Calculations on Li2CdSiO4 (Pmn2_1) with r²SCAN yield a CBM effective mass of 0.44 m_e. With an optimally tuned hybrid (PBE-based), we obtain for Al4Ge2O8(OH)F3 (Pc) a tuned fraction of short-range exact exchange of 33.1 % and a second central moment of the Wannier function used in the tuning procedure of 0.80 Å².